PBEsol gives BaSrO4 in Amm2 (1 + 1 superlattice) an avg. distance from Ba to its 8 NNs of 2.638 Å.